r²SCAN predicts that SrMgPd₂Ge₂ (space group P3̄m1) has a formation energy of -0.70 eV/atom.

r²SCAN predicts that BaYb₂Mo₄O₁₆ (space group C2/c) has a formation energy of -2.63 eV/atom.

r²SCAN predicts that GdRuCu (space group Imma) has a formation energy of -0.24 eV/atom.

r²SCAN gives Ba₂CaBiO₆ (space group R3̄) a formation energy of -2.25 eV/atom.

r²SCAN gives NiRuGe₂ (space group Pmc2₁) a formation energy of -0.27 eV/atom.

r2SCAN+rVV10 gives SrLa₂Se₃ (space group Immm) a formation energy of -2.27 eV/atom.

r²SCAN gives Sc₂C (space group R3̄m) a formation energy of -0.58 eV/atom.

r²SCAN gives Mg₈NiRh₂ (space group C2/m) a formation energy of -0.23 eV/atom.

r²SCAN predicts that RuIrSi₂ (space group Cm) has a formation energy of -0.59 eV/atom.

r2SCAN+rVV10 gives CsLiNpBr₆ (space group P3̄1c) a formation energy of -1.76 eV/atom.

r²SCAN gives TiVMoMn (space group P4mm) a formation energy of -0.10 eV/atom.

r²SCAN predicts that Ca₂Rh₅GeSi₂ (space group P4/mbm) has a formation energy of -0.81 eV/atom.

r2SCAN+U predicts that Ni₃Se₄O₁₀Cl₂ (space group C2/m) has a formation energy of -1.01 eV/atom.

r2SCAN+rVV10 gives K₄Pu₃ZrTe₈ (space group R3̄m) a formation energy of -1.38 eV/atom.

r2SCAN+U gives Mn2InO5 (space group Cmcm) a formation energy of -1.84 eV/atom.

r²SCAN predicts that LaTa₂Fe₃ (space group P4/mmm) has a formation energy of 0.15 eV/atom.